## Mg6Sc11MnSi12 [Amm2]
PBEsol+DMFT results
largest long-lived d-shell local moment in the paramagnetic state: 3.470 Bohr magnetons
maximum equal-time d-shell moment: 3.631 Bohr magnetons